Calculations on the gas-phase reaction WO2(OH)2 → WO2(OH) + OH with PBE0-D3(BJ) (remark: not checked against measurements) yield a BDE_298 of 484.6 kJ/mol and a ΔS of reaction at T = 298 K and p = 1 bar of 169 J/(mol K).

Calculations on the gas-phase reaction SbH2(NEtMe) → SbH2 + NEtMe with ωB97M(2)//PBE0-D3(BJ) (remark: not checked against measurements) yield a BDE_298 of 209.3 kJ/mol.

Calculations on the gas-phase reaction Y(OtBu)3 → Y(OtBu)2 + OtBu with PBE0-D3(BJ) (remark: not checked against measurements) yield a BDE_298 of 441.5 kJ/mol and a ΔS of reaction at T = 298 K and p = 1 bar of 164 J/(mol K).

With ωB97M(2)//PBE0-D3(BJ), we obtain for the gas-phase reaction PtI2 → PtI + I (remark: not checked against measurements; spin-orbit coupling is treated only roughly; the program warned about an electronic state) a BDE_298 of 237.0 kJ/mol.

Calculations on the gas-phase reaction CoF3 → CoF2 + F with PBE0-D3(BJ) yield a BDE_298 of 286.5 kJ/mol and a ΔS of reaction at T = 298 K and p = 1 bar of 111 J/(mol K).

With CCSD(T)//PBE0-D3(BJ), we obtain for the gas-phase reaction Co(allyl)(CO)3 → Co(allyl)(CO)2 + CO (remark: a large T1 diagnostic) a BDE_298 of 107.9 kJ/mol.

With ωB97M-V//PBE0-D3(BJ), we obtain for the gas-phase reaction TaMe5 → TaMe4 + Me a BDE_298 of 233.1 kJ/mol, a Gibbs free energy change of the reaction at 298 K and 1 bar of 178 kJ/mol, a Gibbs free energy change of the reaction at 500 K and 1 bar of 142 kJ/mol and a Gibbs free energy change of the reaction at 700 K and 1 bar of 105 kJ/mol.

With r2SCAN-D4//PBE0-D3(BJ), we obtain for the gas-phase reaction PbMe2 → PbMe + Me (remark: spin-orbit coupling is treated only roughly) a BDE_298 of 162.2 kJ/mol.

Calculations on the gas-phase reaction Ga(hfac) → Ga + hfac (hfac: hexafluoroacetylacetonato) with PBE0-D3(BJ) (remark: not checked against measurements) yield a BDE_298 of 439.5 kJ/mol and a ΔS of reaction at T = 298 K and p = 1 bar of 146 J/(mol K).

Calculations on the gas-phase reaction MnCp(CO)2(py) → MnCp(CO)2 + pyridine (py: pyridine) with r2SCAN-D4//PBE0-D3(BJ) (remark: this method missed its lab check; a ground state's spin is unsure) yield a BDE_298 of 145.3 kJ/mol.

Calculations on the gas-phase reaction ZnH(SH) → ZnH + SH with CCSD(T)//PBE0-D3(BJ) (remark: not checked against measurements) yield a BDE_298 of 367.3 kJ/mol.

Calculations on the gas-phase reaction Mo(CO)5(PF3) → Mo(CO)5 + PF3 with PBE0-D3(BJ) (remark: this method missed its lab check) yield a BDE_298 of 160.2 kJ/mol and a ΔS of reaction at T = 298 K and p = 1 bar of 152 J/(mol K).

With r2SCAN-D4//PBE0-D3(BJ), we obtain for the gas-phase reaction BCl3(py) → BCl3 + pyridine (py: pyridine) (remark: this method missed its lab check) a BDE_298 of 108.7 kJ/mol.

With r2SCAN-D4//PBE0-D3(BJ), we obtain for the gas-phase reaction TaCl(OiPr)4 → TaCl(OiPr)3 + OiPr (remark: not checked against measurements) a BDE_298 of 424.2 kJ/mol.

With CCSD(T)//PBE0-D3(BJ), we obtain for the gas-phase reaction Co(acac)(C4H6) → Co(acac) + butadiene (C4H6: butadiene, acac: acetylacetonato) (remark: not checked against measurements; a ground state's spin is unsure; a large T1 diagnostic; the program warned about an electronic state) a BDE_298 of 253.9 kJ/mol.

Calculations on the gas-phase reaction Ir(thd)(chd) → Ir(chd) + thd (chd: 1,3-cyclohexadiene, thd: 2,2,6,6-tetramethyl-3,5-heptanedionato) with r2SCAN-D4//PBE0-D3(BJ) (remark: not checked against measurements) yield a BDE_298 of 502.2 kJ/mol.

Calculations on the gas-phase reaction Ti(SH)4 → Ti(SH)3 + SH with ωB97M-V//PBE0-D3(BJ) (remark: not checked against measurements; unsure, as CCSD(T) disagrees) yield a BDE_298 of 276.8 kJ/mol, a Gibbs free energy change of the reaction at 298 K and 1 bar of 224 kJ/mol, a Gibbs free energy change of the reaction at 500 K and 1 bar of 189 kJ/mol and a Gibbs free energy change of the reaction at 700 K and 1 bar of 154 kJ/mol.

Calculations on the gas-phase reaction P(tBu)3 → P(tBu)2 + tBu with PBE0-D3(BJ) yield a BDE_298 of 205.6 kJ/mol and a ΔS of reaction at T = 298 K and p = 1 bar of 238 J/(mol K).

With r2SCAN-D4//PBE0-D3(BJ), we obtain for the gas-phase reaction CrO2H2 → CrO2H + H (remark: not checked against measurements) a BDE_298 of 231.6 kJ/mol.

With PBE0-D3(BJ), we obtain for the gas-phase reaction Ag(OMe) → Ag + OMe (remark: not checked against measurements) a BDE_298 of 150.8 kJ/mol and a ΔS of reaction at T = 298 K and p = 1 bar of 112 J/(mol K).

Calculations on the gas-phase reaction SnCl3(OtBu) → SnCl2(OtBu) + Cl with PBE0-D3(BJ) yield a BDE_298 of 346.1 kJ/mol and a ΔS of reaction at T = 298 K and p = 1 bar of 141 J/(mol K).

Calculations on the gas-phase reaction Sc(dmamp)3 → Sc(dmamp)2 + dmamp (dmamp: 1-dimethylamino-2-methyl-2-propoxo) with ωB97M(2)//PBE0-D3(BJ) (remark: not checked against measurements; the functionals disagree widely) yield a BDE_298 of 541.0 kJ/mol.

With r2SCAN-D4//PBE0-D3(BJ), we obtain for the gas-phase reaction SiH3(NEtMe) → SiH2(NEtMe) + H a BDE_298 of 351.0 kJ/mol.

Calculations on the gas-phase reaction Ta(NEt)(OiPr)3 → Ta(NEt)(OiPr)2 + OiPr with r2SCAN-D4//PBE0-D3(BJ) (remark: not checked against measurements) yield a BDE_298 of 468.1 kJ/mol.